Computed values

Mo2PtNiSi4 (Pm, no. 6) was studied in DFT-PBEsol, where its mean distance from the Mo site to its 10 nearest neighbours equals 2.711 Å.
Within DFT-PBE, NbMo2Si6 (C2/m) is found to have a mean distance from the Mo site to its 10 nearest neighbours of 2.641 Å.